First-principles data

At the r²SCAN shifted to the HSE06 gap level, tetragonal GaInAg2S4 in I-4, No. 82 shows a long-wavelength refractive index of 2.44, a clamped-ion dielectric permittivity ε(∞) of 5.98, a refractive index at a wavelength of 589 nm of 2.73, a long-wavelength refractive-index anisotropy of 0.036, a double refraction for 589 nm light of 0.118 and an E_onset (direct absorption, α = 1/μm) of 1.95 eV.
According to r²SCAN+rVV10 shifted to the HSE06 gap, orthorhombic C11H6Li2N6O in Ima2, No. 46 has a long-wavelength refractive index of 1.65, a clamped-ion dielectric permittivity ε(∞) of 2.71, a refractive index at a wavelength of 589 nm of 1.68, a long-wavelength refractive-index anisotropy of 0.189, a double refraction for 589 nm light of 0.207 and a ν_d of 30.
According to r²SCAN shifted to the HSE06 gap, monoclinic Hg7Ag2P8Br6 in C2/m, No. 12 has a long-wavelength refractive index of 2.80, a clamped-ion dielectric permittivity ε(∞) of 7.84, a refractive index at a wavelength of 589 nm of 2.97, a long-wavelength refractive-index anisotropy of 0.202, a double refraction for 589 nm light of 0.307 and an E_onset (direct absorption, α = 1/μm) of 1.79 eV.
At the r²SCAN+rVV10 shifted to the HSE06 gap level, Cs3LaY2Se6 in C2/m shows a long-wavelength refractive index of 2.25, a clamped-ion dielectric permittivity ε(∞) of 5.08, a refractive index at a wavelength of 589 nm of 2.39, a long-wavelength refractive-index anisotropy of 0.070, a double refraction for 589 nm light of 0.097 and a ν_d of 11.